{"compound": "cyclo[CH(SiH₃)CHCHCHCH](ads) → cyclo[CH(SiH₂)CHCHCHCH](ads) + H(ads) on Ni/Si-terminated NiSi(010), axes ordered b < a < c", "method": "harmonic transition-state theory on RPBE//rev-vdW-DF2", "log10 of the forward rate constant in s⁻¹ (200 °C)": 12.3, "log10 of the forward rate constant in s⁻¹ (300 °C)": 12.5, "log10 of the forward rate constant in s⁻¹ (400 °C)": 12.6, "log10 of the backward rate constant in s⁻¹ (300 °C, per site at unit coverages)": 8.7, "log10 of the reaction probability per collision from the gas (300 °C)": 0.0}
{"compound": "Cl-modified Cu(100) (7.9 Cl nm⁻² added to the bare surface)", "system": "recoil ejection of Cu from the surface, kick along the outward normal to the Cu atom, which has 8 Cu-Cu and 2 Cu-Cl bonds to the surface and lies 1.66 Å below the highest atom, 1.01 nm² cell at 0 K, one trajectory after a recoil of 6.237 eV, the departing fragment being the kicked atoms with any ligands that hung on them, less any that have broken away", "method": "r²SCAN molecular dynamics", "magnetic moment within the departing fragment's atomic spheres (at 13.53 fs) [μB]": 0.00, "magnetic moment within the departing fragment's atomic spheres (at 24.96 fs) [μB]": 0.00, "magnetic moment within the departing fragment's atomic spheres (at 40.33 fs) [μB]": 0.00, "magnetic moment within the departing fragment's atomic spheres (at 53.88 fs) [μB]": 0.00, "magnetic moment within the departing fragment's atomic spheres (at 70.95 fs) [μB]": 0.00, "magnetic moment within the departing fragment's atomic spheres (at 89.69 fs) [μB]": 0.00}
{"compound": "amorphous In-Ga-Zn oxide (In:Ga:Zn = 1:4:1)", "system": "In atom (bonded to 5 O; 3.60 Å from the defect) at interstitial H (charge -1; as H on metal; nearest metals Ga at 1.8 Å, In at 1.9 Å, Ga at 2.2 Å, Ga at 3.2 Å and Ga at 3.3 Å)", "method": "LAK on r²SCAN geometries", "remark": "such values missed their lab check, which had only other elements; a learned potential made the glass; usually not the lowest form at this charge; includes a lasting rearrangement of the glass", "quadrupole coupling C_Q of ¹¹⁵In [MHz]": -220}
{"compound": "β-Si3N4(0001) with 6.0 NH2 and 6.0 NH per nm²", "system": "band of the twist of CH2 bonded to C and Si (mixed with the rock of CH3 bonded to C; one mode per cell) at the reacting site after the step N-H* + Si(nPr)(OMe)3 → N-Si(nPr)(OMe)2* + MeOH, 1.5 nm² cell", "method": "rev-vdW-DF2", "remark": "not checked against measurements; the product may have lower forms", "infrared intensity (per cell, field normal to the surface) [km/mol]": 11}
{"compound": "iridium", "space_group": "Fm-3m", "system": "decohesion at a (111) layer of silicon atoms substituting for iridium, 3.91 Si atoms/nm² (1 per 4 primitive surface cells), charge-neutral supercell, cleaved between atomic layers 2.22 Å apart", "method": "PBEsol on rescaled r²SCAN geometries", "remark": "not checked against measurements", "change in the rigid work of separation per Si atom (from the pure crystal's) [eV]": -0.53, "peak traction (in rigid separation, estimated at r2SCAN's peak opening) [GPa]": 41.0, "relative change in the peak traction (from the pure crystal's, estimated at r2SCAN's peak opening) [%]": -8.3}
{"compound": "polar orthorhombic (Pca21) ZrO₂ with Y on 6.25% of the cation sites and Nb on 6.25% of the cation sites", "system": "film orientation (001), +2% biaxial strain, single quasi-random Zr₂₈Y₂Nb₂O₆₄ supercell, lowest unconstrained path located for switching 32 formula units", "method": "r²SCAN", "remark": "not checked against measurements; the path passes a structure below both polar states; its saddle is one of uniform reversal", "switching barrier [meV per formula unit]": 3.6}
{"compound": "calcium and tantalum co-doped tetragonal-phase ZrO₂ (P42/nmc), at 6.25% and 12.5% of cation sites, respectively", "system": "fully relaxed, single Zr₂₆Ta₄Ca₂O₆₄ SQS", "method": "r²SCAN+rVV10", "effective coordination number of Ta": 5.7, "mean bond length of Ta [Å]": 2.002, "effective coordination number of Zr": 6.6, "mean bond length of Zr [Å]": 2.149, "effective coordination number of Ca": 7.6, "mean bond length of Ca [Å]": 2.338}
{"compound": "Si2H6 adsorbed on Si-terminated CoSi2(111) precovered with 9.9 Cl per nm²", "system": "1.12 nm² cell", "method": "rev-vdW-DF2", "remark": "this method missed its lab check on clean surfaces; the surface itself rearranges; the layer has a lower arrangement that the search missed; may include a further rebuilding of the surface", "adsorption energy (negative if bound) [eV]": -0.27, "change in adsorption energy from the clean surface (positive if weaker) [eV]": 0.07}
{"compound": "near-interface In_Hf in an a-HfO₂/a-In₃GaZn₂O₈ stack", "system": "a-HfO₂, 1.2 Å from interface 1, 6-fold O-coordinated site, EF = VBM of a-In₃GaZn₂O₈, μ referenced to tetragonal In and hcp Hf", "method": "r²SCAN", "remark": "one site in one model; not checked against measurements", "formation energy (charge -1) [eV]": 6.93}
{"compound": "InAl₇N₈", "space_group": "Cm", "system": "Li on the In site, chemically ordered alloy", "method": "DD-RSH-CAM", "transition level above valence band (-1/-2) [eV]": 2.43, "transition level below conduction band (-1/-2) [eV]": 2.79}
{"compound": "wurtzite AlN", "space_group": "P63mc", "system": "Hf on Al's site next to Sc on Al's site, charge -1, spin 1, about Cs symmetry, nucleus: Al with 4 N at 1.88 to 1.90 Å, 5.39 Å from the atom with the most spin, mean of 2 alike", "method": "r²SCAN on HSE06 geometries", "remark": "the isotropic part lacks core polarization", "isotropic ²⁷Al hyperfine coupling a [MHz]": 5.17, "axial ²⁷Al hyperfine coupling b (A∥ = a + 2b) [MHz]": 0.34}
{"compound": "the reaction H2* → 2 H* on Si-terminated Mo3Si(110) precovered with 17.7 H per nm²", "system": "1.35 nm² cell", "method": "harmonic transition-state theory on RPBE//rev-vdW-DF2", "remark": "the layer rearranges into a higher form than its reference, and a lower one may exist; an adsorbed state may be short-lived; the search may have missed a lower arrangement of the layer", "log10 of the backward rate constant in s⁻¹ (300 °C, per site at unit coverages)": 11.0}
{"compound": "CuAu-type InGaAs₂", "system": "Pt on the Ga site, atomically ordered alloy, global-minimum geometry for each charge state q", "method": "DD-r²SCAN", "remark": "not checked against measurements", "relaxation volume (charge 0) [Å³]": -2.6, "slope of the formation energy with tensile biaxial strain in the (001) plane (charge 0) [meV/%]": -85, "slope of the formation energy with tensile strain under uniaxial stress along [100] of the tetragonal cell (charge 0, minimum over orientations) [meV/%]": -76, "slope of the formation energy with tensile strain under uniaxial stress along [100] of the tetragonal cell (charge 0, maximum over orientations) [meV/%]": -8}
{"compound": "F-decorated V_O near the interface of Al-doped HfO₂/SiO₂ on Si(001)", "system": "0.5 Å into the amorphous SiO2 from interface 2, the first interface of SiO2 with HfO2", "method": "TASK", "remark": "one site in one model; one charge is only metastable; includes a wider rearrangement of the stack; the same calculation in HSE06 missed its lab check", "transition level above valence band of Si (+1/0) [eV]": 1.74}
{"compound": "reaction W((CH3)3CN)2(N(CH3)2)2(g) + 3 SiH2Cl2(g) → WSi2(s) + 2 CH3C(CH2)CH3(g) + 2 CH3NCH2(g) + SiCl2(g) + 4 HCl(g) + 2 NH3(g)", "method": "r²SCAN+rVV10//rev-vdW-DF2", "remark": "this method missed its lab check, putting depositions too far uphill", "electronic reaction energy [eV]": 6.50, "reaction free energy with each gas at 1 bar (200 °C) [eV]": 1.31, "reaction free energy with each gas at 1 bar (300 °C) [eV]": 0.29, "reaction free energy with each gas at 1 bar (400 °C) [eV]": -0.72}
{"compound": "amorphous oxide with a metal composition of In:Ga:Zn = 3:2:1", "system": "O atom (bonded to 1 In, 1 Ga and 1 Zn; 3.33 Å from the defect) at interstitial H (charge -1; as H on metal; nearest metals In at 1.8 Å, In at 2.2 Å, Ga at 3.0 Å, Zn at 3.6 Å and In at 3.7 Å)", "method": "LAK on r²SCAN geometries", "remark": "such values missed their lab check; a learned potential made the glass; usually not the lowest form at this charge; includes a lasting rearrangement of the glass", "quadrupole coupling C_Q of ¹⁷O [MHz]": 5.66}
{"compound": "gas-phase conversion of GaF₂I to GaFI₂ via protonolysis by HI with release of HF", "method": "ωB97M-V//ωB97X-D3(BJ)", "reaction enthalpy at 298 K [kJ/mol]": -41.0, "Gibbs energy of reaction at 100 °C and 1 bar [kJ/mol]": -38.6, "Gibbs energy of reaction at 200 °C and 1 bar [kJ/mol]": -37.8, "Gibbs energy of reaction at 300 °C and 1 bar [kJ/mol]": -36.9, "Gibbs energy of reaction at 400 °C and 1 bar [kJ/mol]": -36.0}
{"compound": "a-InGaO (In:Ga = 1:5)", "system": "O atom (of a hydroxyl; neighbours Ga at 1.87 Å (which has 4 O), Ga at 2.06 Å (5 O); H at 0.972 Å; 0.97 Å from the defect) at interstitial H (charge +1; as a hydroxyl; nearest metals Ga at 2.4 Å, Ga at 2.5 Å, Ga at 2.6 Å, Ga at 2.8 Å and Ga at 3.1 Å)", "method": "r²SCAN with half a core hole", "remark": "such values missed their lab check; a learned potential made the glass; includes a lasting rearrangement of the glass", "shift of the onset of the O K-edge absorption (relative to the same atom without the defect) [eV]": 2.13, "shift of the centroid of the O K-edge absorption (relative to the same atom without the defect) [eV]": 1.28}
{"compound": "Mg diffusion along the coincidence interface of Cu(001) with TiN(001)", "system": "periodic interface cell with 13:9 surface cells, 33.7° between the lattices, TiN strain 1.5% × 1.5%", "method": "r²SCAN", "remark": "this method missed its lab check; an idealized interface", "migration barrier of the pair of substitutional Mg and a vacancy on Cu sites (along [110]) [eV]": 1.07, "migration barrier of the pair of substitutional Mg and a vacancy on Cu sites (along [-110]) [eV]": 1.07, "migration barrier of the Mg interstitial or interstitialcy (along [110]) [eV]": 1.76, "migration barrier of the Mg interstitial or interstitialcy (along [-110]) [eV]": 1.76}
{"compound": "Hf(HI)NI₂(a) → HfNI₂(a) + HI(a), HfN(100), Hf/N termination", "method": "harmonic transition-state theory on r²SCAN+rVV10//rev-vdW-DF2", "remark": "the same calculation in rev-vdW-DF2 missed its lab check on barriers; freeing the products takes more than this barrier; a reactant or product has no intact minimum", "log10 of the forward rate constant in s⁻¹ (200 °C)": 10.5, "log10 of the forward rate constant in s⁻¹ (300 °C)": 10.9, "log10 of the forward rate constant in s⁻¹ (400 °C)": 11.1}
{"compound": "IGZO", "space_group": "P2/m", "system": "Hf on the In site next to Zn on the Ga site, Ga and Zn ordered in rows, charge +1, spin 1/2, on the In site with 6 O at a mean 2.19 Å, about Cs symmetry, nucleus: Hf with 7 O at 2.08 to 2.33 Å, part of the defect, 6.18 Å from the atom with the most spin", "method": "HSE", "net spin on the atom (in its Voronoi cell) [electrons]": 0.000}
{"compound": "Li/P co-doped rocksalt GaN with 12.5% Li and 12.5% P on the cation sites", "system": "fully relaxed, single Ga₃₆Li₆P₆N₄₈ SQS", "method": "r²SCAN+rVV10", "effective coordination number of Ga": 5.3, "mean bond length of Ga [Å]": 2.067, "effective coordination number of P": 5.2, "mean bond length of P [Å]": 1.825, "effective coordination number of Li": 5.6, "mean bond length of Li [Å]": 2.180}
{"compound": "HCOO/Ru(0001) precovered with cod at a density of 1.3 nm⁻²", "system": "1.59 nm² cell, cod: 1,5-cyclooctadiene", "method": "r²SCAN+rVV10//rev-vdW-DF2", "remark": "the same calculation in rev-vdW-DF2 missed its lab check on clean surfaces", "formation energy (against H2O(g), CH4(g) and H2(g)) [eV]": 0.74}
{"compound": "monoclinic zirconia", "system": "Mg on the Zr site next to N on the O site, ground-state configuration in each charge state", "method": "r²SCAN", "remark": "not checked against measurements", "relaxation volume (charge +2, Fermi level at the valence band top) [Å³]": 4.2, "relaxation volume (charge +2, Fermi level at the conduction band bottom) [Å³]": 4.4}